Task: estimate the LDA result for CaLaCuGa (F-43m).
Answer: near-Fermi-level density of states (DOS, window half-width ≈ 0.2 eV) 0.654 states/eV per atom and Fermi velocity averaged over the Fermi surface 4.573 10⁵ m/s

Q: What does MS-B86bl give for ordered In0.2Al0.8Sb0.2As0.8 (Imm2)?
A: The enthalpy of formation is -0.4 eV atom⁻¹.

Q: What does MACE-MPA-0+D3(BJ) (machine-learned potential) give for SnSiO4 (P1)?
A: The enthalpy of formation is -2.2 eV atom⁻¹.

Q: What does SevenNet-0 (machine-learned potential) give for ordered Ta0.5Nb1.5CN (P3m1)?
A: The enthalpy of formation is -0.6 eV atom⁻¹.

Q: What does vdW-DF3-opt2 give for B5P2AsSb2 (R3m) (remark: doubtful: it includes the strain energy of another functional's geometry)?
A: The enthalpy of formation is 0.1 eV atom⁻¹.

Task: estimate the LAK result for CoNi2Cd3 (P4/mmm) (on the lattice of CoNi2Ga3).
Answer: near-Fermi-level density of states (DOS, window half-width ≈ 0.2 eV) 0.484 states/eV per atom

Task: estimate the LDA result for Li2SrCaAs2 (P-3m1).
Answer: theoretical smallest direct gap 1.233 eV

Task: estimate the r²SCAN result for TlAsF6 (R-3) (+3% biaxial strain in the (11-20) plane, other dimensions held) (remark: without LO-TO splitting).
Answer: maximum zone-center phonon frequency (no LO-TO splitting) 666 cm^-1

Task: estimate the optB88-vdW result for Rb2AsPSe6 (Imm2) (remark: doubtful: the cell and its end members may not have kept one structure).
Answer: RbPSe3–RbAsSe3 mixing energy (Immm endmembers as reference) 1.436 meV/atom

Task: estimate the PET-OMat-S (machine-learned potential) result for ordered Sr2SnSi0.5Ge1.5 (Cm).
Answer: shear sound speed (polycrystalline) 2.160 km/s and θD from elastic constants 233.7 K

Q: What does r²SCAN give for MgZn3Se2Te2 (P3m1) (remark: without LO-TO splitting)?
A: The maximum zone-center phonon frequency (no LO-TO splitting) is 324 cm^-1.

Task: estimate the r²SCAN result for WMo2Cr (P4/mmm) (remark: without LO-TO splitting).
Answer: maximum zone-center phonon frequency (no LO-TO splitting) 271 cm^-1

Task: estimate the HISS result for LaTiIr2Ga (I-4m2).
Answer: average volume per atom 19 Å³ per atom

Q: What does PET-OMAD-S+D3(BJ) (machine-learned potential) give for Ga2AlNP2 (P3m1) (+3% biaxial strain in the (0001) plane)?
A: The average volume per atom is 17 Å³ per atom.

Task: estimate the GGA-PBEsol result for Tl2ZrF6 (P-3m1) (at 5 GPa) (remark: without LO-TO splitting).
Answer: maximum zone-center phonon frequency (no LO-TO splitting) 584 cm^-1

Task: estimate the SOGGA result for MoTaNbC3 (P4mm).
Answer: enthalpy of formation -0.4 eV atom⁻¹

Task: estimate the GGA-PBEsol result for Sr2NbO4 (I4/mmm).
Answer: near-Fermi-level density of states (DOS, window half-width ≈ 0.2 eV) 0.399 states/eV per atom, GH 66.79 GPa, aggregate Young's modulus Y (VRH) 173.1 GPa, elastic constant C11 287.6 GPa, elastic constant C12 54.46 GPa and elastic constant C13 85.39 GPa

Q: What does BEEF-vdW give for NiAg4Sn (C2/m) (on the lattice of PdAg4Sn)?
A: The near-Fermi-level density of states (DOS, window half-width ≈ 0.2 eV) is 0.453 states/eV per atom.

Task: estimate the EAM (force field) result for Zr4Al (I4/m) (remark: without LO-TO splitting).
Answer: maximum zone-center phonon frequency (no LO-TO splitting) 201 cm^-1

Task: estimate the r²SCAN result for ZrNbWPd (Immm) (+2% uniaxial strain along [010], other dimensions held).
Answer: lowest q = 0 optical phonon frequency ν_opt (minus sign if imaginary) 50.51 cm^-1

Task: estimate the GGA-PBEsol result for Ca2MoO5 (C2).
Answer: GH 30.35 GPa, aggregate Young's modulus Y (VRH) 80.78 GPa, Voigt-Reuss-Hill Poisson ratio ν_VRH 0.331, vL (polycrystal) 5.779 km/s and shear sound speed (polycrystalline) 2.906 km/s

Q: What does HSE06 give for BiSbIn2O6 (Pmn21) (-1% uniaxial strain along [001])?
A: The theoretical smallest direct gap is 3.239 eV.

Q: What does mBEEF give for NiCoSi2 (P21) (on the lattice of IrCoSi2)?
A: The near-Fermi-level density of states (DOS, window half-width ≈ 0.2 eV) is 0.443 states/eV per atom.

Task: estimate the HSE06 result for KSnBr3 (R3c).
Answer: mh* (harmonic average over directions) 0.488 m0, GH 2.63 GPa, aggregate Young's modulus Y (VRH) 6.57 GPa, elastic constant C11 9.51 GPa, elastic constant C12 4.53 GPa and elastic constant C13 2.35 GPa

Task: estimate the r²SCAN result for ordered Mg0.5Cd0.5In2O4 (F-43m).
Answer: lattice parameter a 9.081 angstrom, D_calc 6.422 g/cm^3 and average nearest-neighbour interatomic distance 2.132 angstrom

Task: estimate the r²SCAN result for PbSnTe2 (R3m).
Answer: average volume per atom 35 Å³ per atom

Task: estimate the GGA-PBEsol result for Ba4AuZn (P4/mmm).
Answer: near-Fermi-level density of states (DOS, window half-width ≈ 0.2 eV) 1.086 states/eV per atom, GH 10.93 GPa, aggregate Young's modulus Y (VRH) 27.33 GPa, elastic constant C11 41.35 GPa, elastic constant C12 12.09 GPa and elastic constant C13 8.90 GPa

Task: estimate the GGA-PBEsol result for Ti2N (Pnnm) (on the lattice of Hf2N).
Answer: near-Fermi-level density of states (DOS, window half-width ≈ 0.2 eV) 0.616 states/eV per atom

Q: What does PET-OMat-S (machine-learned potential) give for MgPd2Cu (Fm-3m)?
A: The GH is 41.97 GPa, the aggregate Young's modulus Y (VRH) is 112.7 GPa, the elastic constant C11 is 140.1 GPa, the elastic constant C12 is 108.9 GPa, the elastic constant C44 is 79.36 GPa and the Voigt-Reuss-Hill Poisson ratio ν_VRH is 0.343.

Q: What does HSE06 give for Ba2AuP (R-3m)?
A: The enthalpy of formation is -1.0 eV atom⁻¹.

Task: estimate the r²SCAN result for CdHg3ZnTe5 (Imm2) (at 2 GPa).
Answer: theoretical band gap Eg 0.3 eV

Task: estimate the HSE06 result for Ga2AlAsSb2 (Imm2).
Answer: theoretical smallest direct gap 1.276 eV and mh* (harmonic average over directions) 0.145 m0